We ran PET-OMat-S (machine-learned potential) on CdZnS2 [R3m] (-2.4% uniaxial strain along [0001]) and found that its energy relative to the unstrained cell is 3.846 meV/atom and its uniaxial stress, positive in tension is -2.170 GPa.

When monoclinic SnSi₂C₃ [No. 8] ((001) in-plane biaxial strain of -0.75%) is calculated with PET-OMat-S (machine-learned potential), the energy relative to the unstrained cell is 1.883 meV/atom and the mean in-plane stress, positive in tension is -3.296 GPa.

We ran GGA-PBEsol on orthorhombic SnSiO₄ [No. 65] ((001) in-plane biaxial strain of -1%) and found that its energy relative to the unstrained cell is 2.980 meV/atom and its mean in-plane stress, positive in tension is -4.367 GPa.

When trigonal W₂SSe₃ [No. 156] (+0.75% strain applied along the [11̄00] axis) is calculated with r²SCAN+rVV10, the energy relative to the unstrained cell is 0.685 meV/atom and the uniaxial stress, positive in tension is 1.506 GPa.